Crystal & Symmetry & Case & Functional & Result \\
\hline
CdPdIn2Te4 & I-42m & (001) surface & r2SCAN meta-GGA & E$_{surf}$ 0.23 J/m² \\
MgAlBO$_4$ & I$\bar{4}$, #82 & - & r2SCAN meta-GGA & net magnetization 0.00 μB/atom \\
CaReB$_4$ & Pbam, #55 & (120)-oriented surface & r2SCAN meta-GGA & E$_{surf}$ 2.40 J/m² \\
Zr$_3$Ni$_2$Si$_3$ & Pnma, #62 & (301)-oriented surface, spin-unpolarized & r2SCAN meta-GGA & WF 3.61 eV \\
Cu2MgSnTe4 & I-42m & - & r2SCAN+rVV10 & bulk modulus 50 GPa \\
KGa$_2$RuO$_6$ & Cmcm, #63 & - & HSE06 hybrid DFT & calculated E$_{gap}$ 2.51 eV \\
W$_{13}$Mo$_3$S$_{31}$ & R3m, #160 & - & r2SCAN+rVV10 & bulk modulus 58 GPa \\
Mo$_2$P$_3$ & P$\bar{6}$m2, #187 & - & r2SCAN meta-GGA & average surface energy γ$_{avg}$ of the Wulff particle 1.83 J/m²; proportion of the equilibrium particle surface occupied by the dominant facet type 30 %; flatness of the Wulff polyhedron 1.38; elongation of the Wulff shape 1; Wadell sphericity of the Wulff polyhedron 0.94; nanoparticle formation energy (size 5 nm) -0.381 eV/atom \\